Relaxed structures from a DFT study of these cases:
- an O vacancy with 2 N in place of 2 O beside it near the interface of amorphous SiO2 on amorphous InGaZnO4
- an O vacancy near the interface of amorphous SiO2 on amorphous InGaZnO4

They can include metastable forms and reference structures, such as a clean host or a free molecule. Learned potentials proposed many of the starting structures, and made any amorphous part.

A periodic cell (Ga20In20N2O147Si35Zn20, charge +5, net moment 1 μB), relaxed in r2SCAN:
244
Lattice="11 0 0 0 11 0 0 0 26.3236" pbc="T T T"
O 6.864 4.527 0.003
O 7.574 9.956 0.208
Si 9.267 10.1 0.159
O 4.587 10.223 0.321
O 6.685 1.884 0.375
O 1.489 7.405 0.527
Zn 8.809 2.16 0.62
O 4.621 3.737 0.589
Zn 0.436 5.707 0.561
Ga 6.218 0.158 0.689
O 9.671 0.521 0.741
O 2.067 2.507 0.733
O 1.894 10.371 0.826
In 5.373 5.777 0.902
O 9.54 5.947 1.008
O 9.964 8.968 1.134
O 6.619 7.438 1.174
Ga 0.811 8.71 1.822
Zn 2.991 3.85 1.934
In 8.616 7.5 1.894
In 1.734 1.01 2.158
O 9.071 3.269 2.201
O 1.022 4.723 2.269
Zn 4.481 9.439 2.421
O 6 10.914 2.49
O 4.259 5.416 2.68
O 2.539 8.424 2.783
Ga 10.659 3.644 2.99
O 5.971 2.886 3.215
O 10.821 7.497 3.172
O 0.592 10.214 3.178
O 3.374 10.91 3.26
O 3.058 2.512 3.409
Zn 7.822 2.608 3.417
O 0.408 2.038 3.484
Zn 3.58 7.012 3.64
O 8.117 8.588 3.616
Zn 7.39 10.332 3.697
Ga 5.544 4.573 3.767
Zn 0.768 5.958 3.828
In 4.881 1.24 3.862
O 7.015 5.686 3.895
O 4.993 8.341 4.069
Ga 2.173 9.774 4.077
O 8.492 0.94 4.27
In 10.538 0.47 4.559
Zn 6.68 7.504 4.633
O 10.304 4.575 4.674
In 9.829 8.173 4.875
O 2.336 6.197 4.955
Ga 2.407 2.137 5.113
O 6.154 10.858 5.223
O 1.54 0.522 5.437
O 4.751 4.62 5.432
In 8.35 5.127 5.467
O 7.301 3.315 5.62
O 2.538 9.003 5.68
O 4.135 1.767 5.809
Zn 4.909 9.361 5.818
O 9.956 9.957 5.892
O 8.32 7.172 5.956
In 7.439 1.228 6.113
O 1.822 3.561 6.227
Ga 3.108 4.942 6.188
O 0.072 6.994 6.281
O 10.111 2.048 6.432
Ga 1.856 7.48 6.476
Zn 10.92 4.011 6.566
Ga 5.669 3.63 6.735
O 5.98 7.943 6.727
In 2.083 10.478 7.24
N 9.33 1.645 7.325
O 3.072 6.369 7.413
O 9.243 4.918 7.505
O 4.25 10.189 7.485
Ga 4.532 1.035 7.595
O 6.135 1.973 7.561
O 6.4 5.162 7.668
Ga 7.5 8.242 7.692
O 3.961 3.888 7.815
Zn 10.254 9.542 7.769
Ga 10.145 6.632 7.881
Zn 5.051 6.67 7.869
O 2.757 1.265 8.147
O 1.522 8.547 8.146
Ga 2.366 3.007 8.371
O 0.389 10.922 8.425
N 9.18 8.113 8.528
O 0.508 3.268 8.577
Ga 7.709 4.579 8.811
O 0.462 5.947 8.994
Zn 10.611 1.503 9.056
O 6.911 9.378 9.119
O 4.38 7.631 9.44
In 2.321 6.949 9.452
O 4.97 0.714 9.596
In 4.85 9.605 9.589
Zn 4.731 4.145 9.669
O 6.562 3.445 9.83
Ga 10.881 4.422 9.938
Zn 1.072 9.635 10.018
O 3.032 3.026 10.176
O 8.983 4.664 10.201
Ga 6.291 1.673 10.381
O 3.659 5.561 10.548
O 6.589 6.334 10.461
In 8.562 9.029 10.487
O 2.938 10.119 10.707
O 10.324 10.227 10.706
O 10.235 2.278 10.791
In 3.255 1.139 11.056
O 7.822 1.093 11.12
O 1.478 7.999 11.101
Ga 4.964 6.762 11.246
Ga 8.038 5.876 11.427
O 0.691 4.853 11.516
Zn 2.6 4.282 11.561
O 9.22 7.218 11.647
Ga 10.738 0.693 11.751
In 8.518 2.946 11.8
O 5.208 2.061 11.875
O 4.857 8.508 11.971
O 1.405 1.342 12.053
In 0.3 6.876 12.394
O 7.619 9.359 12.352
O 7.613 4.591 12.64
In 2.853 9.01 12.729
Zn 7.99 0.229 12.991
O 4.728 5.797 13.063
O 3.632 0.701 13.261
O 9.99 10.973 13.308
Si 5.124 1.349 13.381
O 2.326 7 13.402
Ga 5.874 9.171 13.44
O 6.114 0.058 13.511
Zn 0.648 4.12 13.458
O 2.577 4.354 13.483
Zn 8.612 8.05 13.462
O 10.342 5.527 13.72
O 10.482 8.341 13.695
O 8.419 2.095 13.751
Si 3.29 5.789 13.914
O 1.382 10.123 13.886
In 6.056 4.318 14.028
O 10.99 2.503 14.123
In 1.808 1.232 14.152
Si 10.809 9.83 14.182
O 5.356 2.501 14.447
O 6.902 7.895 14.385
O 4.211 9.179 14.498
Si 9.533 2.491 14.893
Si 9.813 5.452 15.264
O 9.147 3.981 15.422
O 3.569 5.78 15.491
O 8.772 6.664 15.539
O 6.429 5.474 15.573
Si 7.143 6.876 15.681
O 10.288 9.99 15.691
O 2.203 2.055 15.943
O 9.668 1.491 16.135
O 0.142 5.569 16.148
Si 4.14 9.72 16.061
O 5.419 10.677 16.248
O 2.814 10.603 16.409
O 7.893 10.698 16.665
Si 9.47 10.979 16.689
O 4.517 3.777 16.926
Si 3.713 5.171 17.003
O 6.696 7.595 17.041
O 4.237 8.526 17.129
Si 2.567 1.052 17.162
Si 6.505 0.224 17.31
O 6.375 1.842 17.38
O 2.22 4.962 17.608
Si 0.687 5.477 17.665
Si 5.049 2.62 17.918
Si 5.307 7.577 17.899
O 3.866 1.501 18
O 4.584 6.142 17.962
O 1.33 1.016 18.182
O 10.052 10.756 18.163
O 0.617 6.971 18.285
O 10.704 4.5 18.501
O 6.312 10.64 18.808
Si 10.99 0.735 19.039
O 10.108 2.062 19.283
O 5.378 3.238 19.373
O 5.741 8.131 19.36
O 2.593 8.034 19.701
Si 10.394 3.566 19.785
Si 1.11 7.371 19.763
Si 5.789 9.649 19.962
O 0.431 0.066 20.427
O 3.139 4.175 20.382
O 4.258 9.947 20.409
O 0.124 8.442 20.472
Si 4.709 3.949 20.647
O 1.2 6.026 20.649
O 0.702 3.468 20.721
O 9.15 4.125 20.687
O 5.332 5.42 20.933
Si 3.29 8.78 20.966
Si 1.771 4.593 21.109
Si 0.595 9.742 21.329
O 6.639 9.779 21.33
O 2.123 9.509 21.815
O 4.043 7.655 21.865
O 4.906 3.049 21.979
Si 5.036 6.418 22.163
Si 8.805 3.981 22.258
O 7.488 3.093 22.512
O 6.473 7.029 22.558
O 1.96 4.675 22.706
O 10.732 9.955 22.658
Si 6.657 10.42 22.83
O 5.994 0.885 22.862
O 8.912 8.095 22.926
Si 6.051 2.484 22.957
O 10.112 3.379 23.003
O 8.565 5.428 23.041
O 8.234 10.648 23.164
Si 7.894 6.904 23.262
O 4.407 5.538 23.411
Si 9.398 9.568 23.428
Si 2.948 5 23.916
O 5.979 9.495 23.97
O 5.726 2.925 24.494
Si 10.553 3.358 24.552
O 0.713 2.267 24.804
O 2.961 3.627 24.807
O 2.349 6.254 24.777
O 7.639 6.934 24.887
O 9.717 9.627 25.011
O 2.766 9.031 25.126
O 2.963 0.86 25.221
O 10.883 4.848 25.177
O 9.13 3.105 25.345
Si 2.212 2.32 25.431
In 8.692 5.22 25.614
In 6.194 8.381 25.639
Si 2.709 7.507 25.728
Si 3.03 10.405 25.966
Si 5.912 3.208 26.062
O 4.271 7.271 26.23

A periodic cell (Ga20In20N2O147Si35Zn20, charge +6), relaxed in r2SCAN:
244
Lattice="11 0 0 0 11 0 0 0 26.3236" pbc="T T T"
Zn 8.61 1.764 0.109
Si 9.236 9.827 0.091
O 6.528 1.645 0.161
O 6.729 4.297 0.184
O 7.581 9.804 0.222
Zn 0.476 5.561 0.361
O 4.317 10.119 0.354
O 9.761 0.31 0.545
O 1.738 2.211 0.54
Ga 6.047 10.883 0.49
O 4.444 3.497 0.584
O 1.531 7.217 0.572
O 1.615 10.073 0.681
In 5.263 5.609 0.98
O 6.66 7.186 0.987
O 9.929 8.75 1.101
O 9.616 5.735 1.187
In 0.653 0.699 1.533
O 8.997 3.073 1.582
Zn 2.746 3.417 1.794
Ga 0.758 8.483 1.806
In 8.556 7.313 1.903
O 1.053 4.565 2.024
O 5.893 10.93 2.339
Zn 4.291 9.519 2.379
Ga 10.476 3.638 2.552
Zn 7.715 2.485 2.769
O 4.333 5.418 2.799
O 2.409 8.433 2.826
O 0.164 1.982 3.09
O 3.183 10.998 3.115
O 10.816 7.396 3.208
O 0.301 10.146 3.159
Zn 3.549 7.023 3.546
O 8.045 8.604 3.481
O 3.199 2.823 3.57
O 6.074 2.811 3.595
Zn 0.746 5.745 3.625
Zn 7.264 10.344 3.576
In 4.705 1.216 3.751
O 7.023 5.673 3.811
Ga 5.524 4.551 3.94
Ga 1.988 9.938 3.946
O 8.342 1.059 4.017
O 4.914 8.402 3.974
O 10.229 4.527 4.185
In 10.342 0.632 4.489
Zn 6.596 7.491 4.49
In 9.798 8.358 4.736
O 2.27 6.107 4.885
Ga 2.348 2.213 5.05
O 6.074 10.924 5.102
In 8.546 5.167 5.248
O 1.292 0.7 5.326
O 2.349 9.149 5.607
In 7.174 1.576 5.75
O 4.804 4.72 5.653
Zn 4.904 9.431 5.739
O 3.873 1.413 5.783
O 8.312 7.24 5.797
O 9.726 10.102 5.831
O 7.357 3.637 5.944
Ga 1.864 7.458 6.114
O 1.825 3.566 6.301
Ga 3.096 4.972 6.309
O 10.091 1.925 6.537
O 0.099 7.62 6.504
O 5.861 7.867 6.532
Zn 0.005 3.832 6.904
Ga 5.855 3.954 7.039
In 2.026 10.698 7.027
N 9.067 1.482 7.136
O 9.596 5.021 7.092
O 2.912 6.581 7.392
Ga 7.475 7.969 7.425
O 5.972 2.112 7.454
O 4.115 10.132 7.462
Ga 4.488 1.024 7.56
Zn 10.119 9.372 7.595
Ga 10.221 6.576 7.848
Zn 4.878 6.868 7.872
O 3.851 4.116 7.994
O 6.404 5.484 8.047
O 2.71 1.277 8.231
O 9.16 1.225 8.335
O 0.54 10.341 8.45
Ga 2.383 3.04 8.485
N 9.067 7.94 8.481
O 0.524 3.12 8.754
O 0.526 5.764 8.871
O 6.691 8.998 8.954
Zn 0.057 1.248 9.265
O 5.018 0.663 9.481
In 4.759 9.525 9.489
Ga 7.286 5.06 9.592
O 4.279 7.493 9.619
In 2.309 6.536 9.745
Zn 4.593 4.041 9.923
O 6.426 3.46 9.954
Ga 10.895 4.365 10.11
Ga 6.363 1.595 10.251
O 2.979 3.011 10.297
Zn 1.25 9.777 10.294
O 8.973 4.759 10.376
In 8.086 8.365 10.374
O 1.015 0.628 10.796
O 7.981 1.12 10.905
O 6.863 6.417 10.868
O 1.331 8.001 10.857
O 3.214 10.014 10.893
In 3.24 1.09 11.036
O 3.759 5.438 10.95
O 10.461 2.798 11.218
O 1.024 5.176 11.346
Ga 5.052 6.697 11.48
O 9.42 7.252 11.635
O 5.37 1.828 11.834
In 8.482 2.914 11.78
Zn 2.467 4.029 12.007
Ga 8.519 5.764 12.078
O 5.105 8.426 12.184
O 7.789 9.301 12.232
Ga 0.365 1.621 12.326
In 0.509 6.893 12.449
Zn 8.321 0.151 12.666
O 2.151 2.106 12.679
O 7.476 4.445 12.731
O 10.359 0.086 12.911
In 3.228 9.176 12.941
O 3.998 0.272 13.239
Si 5.394 1.149 13.319
O 4.846 5.814 13.295
O 2.521 7.214 13.403
Zn 8.914 8.194 13.432
O 6.518 0.016 13.599
O 9.975 5.734 13.605
O 10.777 8.491 13.593
Ga 6.187 9.146 13.55
O 8.521 1.972 13.689
O 2.547 4.63 13.884
Si 10.989 10.03 14.004
O 1.599 10.29 13.982
O 0.054 2.601 14.121
Si 3.406 6.003 14.077
In 6.024 4.221 14.245
O 5.223 2.356 14.378
In 2.574 1.1 14.466
O 7.302 7.934 14.472
O 4.563 9.187 14.74
Si 9.565 2.487 14.822
Zn 1.354 3.757 15.114
Si 9.781 5.426 15.204
O 9.111 3.966 15.339
O 10.093 10.149 15.346
O 6.619 5.53 15.585
O 3.713 6.153 15.653
Si 7.343 6.915 15.801
O 0.29 5.327 15.929
O 8.96 6.61 15.925
O 9.712 1.576 16.129
O 2.208 2.256 16.105
Si 4.44 9.859 16.231
O 3.142 10.927 16.352
O 5.714 10.795 16.459
Si 9.623 0.04 16.631
O 4.745 3.976 16.864
Si 3.864 5.344 17.057
O 6.712 7.674 17.063
O 8.131 10.788 17.136
Si 2.768 1.275 17.318
O 4.324 8.755 17.383
O 6.601 2.003 17.533
O 2.327 4.917 17.466
Si 6.706 0.368 17.605
Si 0.77 5.407 17.551
O 10.634 10.667 17.815
Si 5.284 2.859 17.948
O 4.091 1.768 18.04
Si 5.401 7.706 18.029
O 4.629 6.282 18.116
O 0.679 6.898 18.141
O 10.791 4.377 18.295
O 1.692 1.052 18.445
Si 0.216 0.646 18.961
O 10.223 1.917 19.031
O 6.318 10.831 19.085
O 5.507 3.566 19.367
O 5.912 8.231 19.463
Si 10.445 3.416 19.577
Si 1.079 7.292 19.679
O 2.579 7.91 19.723
Si 5.769 9.717 20.134
O 0.063 8.36 20.334
O 9.132 3.907 20.39
O 3.184 4.33 20.388
O 4.184 9.888 20.43
O 0.358 10.966 20.388
O 0.759 3.358 20.518
O 1.057 5.922 20.53
Si 4.751 4.084 20.689
Si 1.718 4.539 21.03
Si 3.221 8.717 20.988
O 5.413 5.506 21.122
Si 0.493 9.631 21.265
O 6.496 9.755 21.569
O 2.005 9.4 21.795
O 4.874 3.022 21.901
Si 8.716 3.944 21.957
O 3.985 7.652 21.956
O 7.444 3.023 22.333
O 8.36 5.468 22.403
Si 4.92 6.411 22.359
O 1.787 4.577 22.64
O 10.584 9.811 22.561
O 10.04 3.487 22.773
Si 6.021 2.505 22.915
O 8.659 8.069 22.861
O 5.927 0.909 23.004
Si 6.588 10.444 23.04
O 6.242 6.999 23.119
Si 7.871 6.727 23.236
O 8.181 10.64 23.315
O 4.186 5.413 23.425
Si 9.285 9.468 23.394
Si 2.757 4.803 23.89
Si 10.369 3.255 24.329
O 5.923 9.637 24.295
O 5.696 3.067 24.419
O 0.493 2.099 24.545
O 2.793 3.372 24.687
O 2.174 5.996 24.852
O 7.932 6.558 24.866
O 8.895 2.913 24.989
O 9.699 9.357 24.956
O 2.685 0.596 25.07
O 2.694 8.788 25.054
Si 1.968 2.076 25.241
O 10.707 4.628 25.158
In 6.268 7.985 25.418
Si 2.68 7.291 25.704
In 8.64 4.863 25.931
Si 2.833 10.187 25.89
Si 5.752 3.057 26.026
O 4.26 7.024 26.106

A periodic cell (Ga20In20N2O147Si35Zn20, charge +5, net moment 1 μB), relaxed in r2SCAN:
244
Lattice="11 0 0 0 11 0 0 0 26.3236" pbc="T T T"
Si 9.306 9.947 0.035
O 7.639 9.917 0.138
O 6.612 1.755 0.203
Zn 8.68 1.896 0.196
O 6.799 4.414 0.151
O 4.364 10.238 0.326
Ga 6.103 10.984 0.433
Zn 0.543 5.669 0.453
O 9.829 0.413 0.554
O 4.527 3.599 0.615
O 1.6 7.33 0.576
O 1.804 2.36 0.65
O 1.64 10.218 0.674
In 5.367 5.742 0.999
O 6.82 7.261 0.995
O 9.984 8.831 1.008
O 9.65 5.699 1.284
In 0.694 0.86 1.61
O 9.204 2.982 1.777
Zn 2.87 3.689 1.839
Ga 0.824 8.644 1.791
In 8.71 7.41 1.972
O 1.126 4.741 2.161
O 5.937 10.973 2.265
Zn 4.275 9.591 2.362
Ga 10.507 3.912 2.665
O 4.314 5.507 2.74
O 2.429 8.604 2.84
Zn 7.822 2.519 2.9
O 3.204 0.135 3.046
O 10.787 7.541 3.106
O 0.351 10.368 3.123
O 0.365 2.237 3.373
O 6.089 2.954 3.378
In 4.772 1.348 3.495
O 8.096 8.689 3.536
O 3.311 2.893 3.602
Zn 3.559 7.153 3.598
Zn 7.205 10.368 3.571
Ga 5.524 4.643 3.894
O 7.004 5.772 3.889
Zn 0.743 6.003 3.85
O 4.981 8.488 3.933
O 8.356 0.985 4.043
Ga 2.025 10.128 4.016
O 10.188 4.736 4.321
In 10.379 0.712 4.638
Ga 1.87 2.412 4.581
Zn 6.634 7.602 4.573
In 9.836 8.362 4.796
O 2.345 6.325 4.891
O 5.833 0.129 4.981
O 1.551 0.713 5.292
In 8.415 5.246 5.439
O 4.714 4.72 5.549
O 2.573 9.247 5.588
Zn 4.798 9.532 5.729
In 7.21 1.533 5.792
O 10.22 10.061 5.833
O 7.246 3.611 5.902
O 1.679 3.681 5.948
O 8.308 7.339 5.886
O 0.147 7.27 6.116
Ga 2.993 5.01 6.154
O 9.853 2.197 6.29
Ga 1.915 7.687 6.408
Zn 10.862 3.956 6.581
O 5.919 8.086 6.579
Ga 5.661 3.914 6.945
O 5.644 2.072 7.107
In 2.022 10.604 7.186
O 8.49 0.769 7.346
O 9.53 5.152 7.265
O 3.032 6.496 7.34
N 9.372 1.754 7.493
Ga 7.471 8.264 7.564
O 4.248 10.196 7.586
Ga 10.189 6.864 7.667
Zn 9.994 9.924 7.745
Zn 4.942 6.876 7.752
O 2.814 1.395 7.925
O 3.729 4.064 7.897
O 6.328 5.428 7.867
Ga 4.591 0.95 7.984
O 1.69 8.653 8.158
N 9.165 8.283 8.384
O 0.419 0.016 8.464
Ga 2.298 3.022 8.476
O 0.497 3.406 8.565
O 0.419 6.203 8.907
Zn 10.604 1.646 9.05
O 6.8 9.147 9.157
Ga 7.154 4.898 9.396
In 2.311 6.95 9.466
O 4.398 7.482 9.534
O 6.133 3.401 9.726
Ga 10.721 4.711 9.706
In 4.827 9.498 9.714
O 5.076 0.694 9.773
Zn 4.357 4.128 9.84
Zn 1.057 9.533 9.921
O 8.851 4.637 10.187
O 2.83 2.901 10.319
In 8.533 8.918 10.413
Ga 6.288 1.802 10.636
O 6.622 6.164 10.719
O 10.311 10.049 10.665
O 3.415 5.519 10.775
O 3.002 10.073 10.753
O 10.389 2.083 10.879
In 3.275 1.068 11.247
O 1.482 7.976 11.172
O 7.856 1.272 11.255
Ga 4.884 6.639 11.33
O 0.439 4.864 11.369
O 9.249 7.204 11.586
Ga 10.777 0.461 11.713
Zn 2.147 4.11 11.733
Ga 8.185 5.785 11.718
In 8.931 2.946 11.996
O 4.87 8.404 12.04
O 5.121 2.067 12.054
O 1.425 1.053 12.181
O 7.615 9.339 12.307
In 0.331 6.699 12.449
O 7.576 4.367 12.643
In 2.846 8.932 12.754
Zn 8.038 0.212 12.982
O 4.767 5.697 13.107
O 10.054 10.823 13.321
O 3.66 0.633 13.44
O 2.358 6.95 13.441
Zn 8.677 8.082 13.383
Si 5.146 1.288 13.54
Ga 5.94 9.115 13.466
O 6.165 0.017 13.552
O 2.517 4.338 13.635
O 10.005 5.515 13.639
O 10.53 8.195 13.74
O 8.623 1.992 13.843
Si 3.326 5.745 13.923
In 6.098 4.232 14.116
O 1.414 9.949 14.07
In 1.77 1.036 14.249
Si 10.816 9.683 14.24
O 0.169 2.559 14.371
O 7.066 7.881 14.436
O 5.458 2.413 14.614
O 4.311 9.158 14.562
Si 9.667 2.419 15.018
Zn 1.453 3.814 15.219
Si 9.767 5.363 15.219
O 9.177 3.884 15.548
O 3.625 5.792 15.508
O 6.483 5.495 15.571
O 10.168 9.834 15.7
O 8.855 6.558 15.831
Si 7.239 6.87 15.759
O 2.373 2.197 15.875
O 0.276 5.354 15.98
Si 4.227 9.783 16.087
O 9.761 1.372 16.231
O 5.52 10.713 16.344
O 2.928 10.762 16.335
Si 9.528 10.863 16.779
O 4.672 3.846 16.938
Si 3.814 5.203 17.012
O 7.956 10.659 16.965
Si 2.691 1.191 17.133
O 6.674 7.612 17.068
O 4.232 8.628 17.209
Si 6.548 0.244 17.479
O 6.481 1.871 17.516
O 2.27 4.84 17.477
Si 0.735 5.39 17.587
Si 5.304 7.65 17.944
O 3.949 1.619 18.029
Si 5.162 2.698 17.972
O 4.549 6.217 18.014
O 1.414 1.129 18.077
O 0.671 6.878 18.187
O 10.301 10.59 18.154
O 10.766 4.371 18.361
Si 0.169 0.668 18.982
O 6.221 10.713 18.976
O 10.187 1.924 19.226
O 5.415 3.389 19.406
O 5.74 8.17 19.415
Si 10.447 3.443 19.667
Si 1.065 7.319 19.705
O 2.576 7.908 19.734
Si 5.695 9.664 20.081
O 0.702 0.02 20.343
O 0.074 8.437 20.32
O 3.179 4.4 20.427
O 9.14 3.97 20.471
O 4.139 9.892 20.476
O 0.769 3.418 20.601
O 1.031 5.986 20.619
Si 4.735 4.057 20.694
Si 3.22 8.682 21.016
Si 1.725 4.609 21.089
O 5.466 5.462 21.091
Si 0.572 9.694 21.239
O 6.485 9.754 21.493
O 4.019 7.609 21.937
O 2.009 9.305 21.881
O 4.847 3.056 21.96
Si 8.742 3.986 22.033
Si 5.003 6.401 22.319
O 7.447 3.089 22.401
O 10.579 10.004 22.448
O 8.454 5.515 22.499
O 1.844 4.645 22.699
O 10.067 3.516 22.848
O 8.758 8.151 22.815
Si 6.018 2.533 22.936
O 5.921 0.933 22.954
O 6.325 7.049 23.015
Si 6.579 10.465 22.956
Si 7.935 6.835 23.205
O 8.165 10.7 23.223
Si 9.324 9.59 23.318
O 4.294 5.44 23.441
Si 2.841 4.901 23.922
O 5.938 9.662 24.227
Si 10.43 3.39 24.406
O 5.709 3.065 24.453
O 0.542 2.237 24.665
O 2.843 3.507 24.782
O 2.288 6.13 24.848
O 7.981 6.735 24.849
O 9.767 9.542 24.878
O 2.733 0.748 25.119
O 8.966 3.074 25.101
O 2.739 8.913 25.066
O 10.776 4.799 25.18
Si 2.023 2.218 25.34
In 6.363 8.118 25.459
Si 2.76 7.417 25.717
In 8.69 5.061 25.9
Si 2.867 10.314 25.899
Si 5.822 3.153 26.05
O 4.347 7.173 26.14

A periodic cell (Ga20In20N2O147Si35Zn20, charge +6), relaxed in r2SCAN:
244
Lattice="11 0 0 0 11 0 0 0 26.3236" pbc="T T T"
Si 9.316 9.85 0.035
O 6.586 1.637 0.087
Zn 8.673 1.763 0.09
O 7.663 9.78 0.156
Ga 6.05 10.833 0.195
O 6.805 4.292 0.26
O 4.256 10.158 0.304
Zn 0.567 5.597 0.409
O 9.81 0.32 0.579
O 1.759 2.284 0.591
O 4.521 3.485 0.633
O 1.615 7.251 0.613
O 1.556 10.118 0.644
In 5.352 5.667 1.003
O 6.83 7.144 0.963
O 9.994 8.713 0.984
O 9.663 5.603 1.339
In 0.692 0.79 1.598
O 9.192 2.942 1.651
Zn 2.812 3.611 1.772
Ga 0.802 8.562 1.781
In 8.692 7.337 1.972
O 1.125 4.687 2.136
O 5.892 10.931 2.095
Zn 4.229 9.55 2.296
Ga 10.445 3.928 2.579
Zn 7.779 2.503 2.723
O 4.313 5.465 2.752
O 2.397 8.557 2.848
O 3.094 0.115 2.944
O 10.758 7.493 3.128
O 0.301 10.297 3.141
In 4.715 1.304 3.283
O 0.321 2.2 3.327
Zn 7.159 10.353 3.424
O 3.291 2.847 3.54
O 6.125 2.876 3.521
O 8.059 8.674 3.482
Zn 3.549 7.117 3.598
Zn 0.748 5.955 3.814
O 8.313 1 3.938
Ga 5.521 4.623 3.908
O 7.004 5.751 3.859
O 4.957 8.47 3.895
Ga 2.002 10.089 3.993
O 10.188 4.686 4.288
In 10.32 0.665 4.54
Ga 1.84 2.381 4.523
Zn 6.62 7.599 4.547
O 5.757 0.126 4.827
In 9.795 8.403 4.764
O 2.316 6.312 4.908
O 1.474 0.697 5.272
In 8.438 5.262 5.394
In 7.019 1.662 5.514
O 4.728 4.735 5.566
O 2.575 9.265 5.582
Zn 4.811 9.552 5.684
O 9.836 10.149 5.836
O 1.703 3.659 5.9
O 8.302 7.336 5.86
O 7.291 3.66 5.99
O 0.131 7.41 6.14
Ga 3.005 5.009 6.175
O 9.779 2.23 6.337
Ga 1.924 7.702 6.393
Zn 10.954 4.022 6.57
O 5.934 8.121 6.556
O 5.569 2.103 6.994
Ga 5.679 3.955 6.982
O 9.58 5.149 7.206
In 2.07 10.641 7.179
O 3.043 6.54 7.339
O 8.269 1.128 7.363
N 9.296 1.803 7.435
Ga 7.496 8.286 7.538
O 4.274 10.224 7.553
Ga 10.208 6.842 7.665
Zn 10.165 9.752 7.722
Zn 4.953 6.939 7.751
O 3.695 4.095 7.905
O 6.314 5.474 7.904
Ga 4.618 0.974 7.973
O 2.827 1.395 8.004
O 1.662 8.717 8.175
O 0.349 0.113 8.263
N 9.179 8.242 8.394
Ga 2.3 3.027 8.52
O 0.489 3.398 8.558
O 0.466 6.179 8.876
Zn 10.602 1.638 9.062
O 6.841 9.186 9.133
Ga 7.154 4.945 9.429
In 2.335 6.967 9.474
O 4.415 7.526 9.543
O 6.142 3.418 9.685
Ga 10.749 4.717 9.726
In 4.87 9.532 9.718
O 5.119 0.719 9.751
Zn 4.371 4.163 9.845
Zn 1.13 9.535 9.975
O 8.871 4.67 10.182
O 2.852 2.937 10.346
In 8.574 8.941 10.408
Ga 6.315 1.833 10.631
O 10.375 10.123 10.582
O 3.024 10.104 10.749
O 3.446 5.553 10.786
O 6.647 6.203 10.75
O 10.415 2.119 10.871
O 7.888 1.304 11.241
O 1.524 7.981 11.193
In 3.303 1.094 11.256
O 0.47 4.888 11.38
Ga 4.906 6.676 11.36
O 9.29 7.232 11.586
Ga 10.822 0.496 11.709
Ga 8.224 5.816 11.742
Zn 2.183 4.144 11.767
O 5.148 2.073 12.048
In 8.956 2.971 12.007
O 4.894 8.445 12.068
O 1.458 1.096 12.199
O 7.651 9.362 12.296
In 0.366 6.718 12.478
O 7.587 4.386 12.634
In 2.887 8.967 12.811
Zn 8.069 0.235 12.974
O 4.793 5.73 13.123
O 10.079 10.83 13.28
O 3.695 0.639 13.442
Zn 8.705 8.109 13.392
Si 5.179 1.306 13.544
O 2.388 6.986 13.473
Ga 5.972 9.145 13.499
O 6.207 0.042 13.572
O 10.004 5.548 13.644
O 2.542 4.377 13.662
O 10.563 8.22 13.742
O 8.666 2.01 13.84
Si 3.36 5.78 13.952
In 6.133 4.265 14.142
O 1.429 9.986 14.101
Si 10.827 9.713 14.242
In 1.813 1.065 14.275
O 0.204 2.572 14.412
O 7.109 7.935 14.469
O 5.483 2.442 14.608
O 4.358 9.196 14.611
Si 9.69 2.439 15.035
Si 9.785 5.39 15.233
Zn 1.491 3.835 15.255
O 9.193 3.909 15.547
O 3.675 5.83 15.531
O 6.513 5.543 15.58
O 10.11 9.864 15.667
Si 7.271 6.914 15.792
O 2.435 2.228 15.887
O 8.886 6.588 15.855
O 0.3 5.377 15.982
Si 4.276 9.815 16.144
O 9.744 1.39 16.245
O 5.571 10.733 16.431
O 2.978 10.801 16.368
Si 9.542 10.88 16.802
O 4.726 3.88 16.954
Si 3.855 5.231 17.032
O 6.699 7.639 17.109
O 7.992 10.673 17.111
Si 2.741 1.234 17.158
O 4.257 8.655 17.26
O 2.303 4.85 17.465
Si 6.577 0.268 17.589
O 6.522 1.898 17.601
Si 0.765 5.395 17.589
Si 5.203 2.745 18.013
Si 5.331 7.677 17.994
O 1.462 1.193 18.099
O 3.989 1.667 18.065
O 4.574 6.243 18.051
O 10.41 10.584 18.114
O 0.702 6.873 18.21
O 10.8 4.357 18.342
Si 0.22 0.677 18.977
O 6.224 10.752 19.093
O 10.201 1.907 19.215
O 5.428 3.471 19.436
O 5.757 8.2 19.472
Si 10.46 3.43 19.644
Si 1.061 7.309 19.738
O 2.582 7.873 19.811
Si 5.674 9.681 20.168
O 0.736 0.022 20.342
O 0.068 8.443 20.315
O 9.139 3.962 20.423
O 3.174 4.458 20.454
O 4.107 9.893 20.525
O 0.774 3.408 20.593
Si 4.728 4.115 20.723
O 0.982 5.981 20.659
Si 1.704 4.609 21.104
Si 3.194 8.685 21.081
O 5.458 5.514 21.166
Si 0.55 9.702 21.236
O 6.399 9.748 21.634
O 1.965 9.303 21.926
O 4.829 3.085 21.972
Si 8.716 4.005 21.975
O 4.013 7.652 22.039
O 7.436 3.093 22.359
O 8.374 5.541 22.387
Si 4.971 6.423 22.404
O 10.505 10.023 22.4
O 1.817 4.612 22.717
O 10.037 3.574 22.816
Si 6.012 2.579 22.939
O 8.697 8.156 22.855
O 5.9 0.979 23.032
Si 6.55 10.514 23.062
Si 7.933 6.801 23.229
O 6.288 7.058 23.175
Si 9.305 9.588 23.331
O 8.141 10.703 23.31
O 4.252 5.433 23.487
Si 2.821 4.818 23.94
O 5.732 3.155 24.447
Si 10.393 3.35 24.362
O 5.945 9.798 24.45
O 0.504 2.189 24.587
O 2.847 3.392 24.744
O 2.257 5.99 24.938
O 8.044 6.625 24.859
O 9.811 9.514 24.87
O 8.929 2.998 25.04
O 2.679 8.797 25.039
O 2.638 0.634 25.066
O 10.736 4.724 25.199
Si 1.975 2.124 25.28
In 6.378 8.004 25.427
Si 2.749 7.324 25.733
Si 2.779 10.21 25.862
Si 5.819 3.074 26.046
In 8.679 4.943 25.961
O 4.348 7.101 26.128
